First-principles data

crystal & space group & theory & m_spin(Pd) [μ_B] \\
\hline
Pd & Fm-3m, No. 225 & HSEsol & 0.52 \\